compound  space group  case  functional  result
Pd3Cu2In2  C2/m  -  PBEsol+SOC  near-Fermi-level density of states (DOS, window half-width ≈ 0.2 eV) 0.359 states/eV per atom
PtNa$_2$S$_2$  Immm  +0.8% [010] uniaxial strain  HSE06  volume 20.2 Å³ per atom
Al$_7$NiRh$_2$Ru$_4$  C2/m  -  HSE06  volume 12.9 Å³ per atom
LiCuAg3Zn4  Imm2  -  r²SCAN  near-Fermi-level density of states (DOS, window half-width ≈ 0.2 eV) 0.256 states/eV per atom
α-tetrathiafulvalene (C$_6$H$_4$S$_4$)  P2$_1$/c  8 GPa  DD-r²SCANH  calculated E$_g$ (direct) 1.857 eV
Ge$_2$Mg$_2$STe$_3$  P4/mmm  -  r²SCAN  theoretical density 5.120 g/cm³; average nearest-neighbor distance 2.772 Å; lattice constant a 4.135 Å; c-axis lattice parameter 11.55 Å; average of the 6 shortest interatomic distances from the Mg site 2.911 Å
PbCdSe2  I-42d  -  DD-RSH-CAM  calculated E$_g$ (direct) 2.356 eV
Al$_5$In$_2$P$_6$As  R3m  -  LAK  formation enthalpy -0.63 eV per atom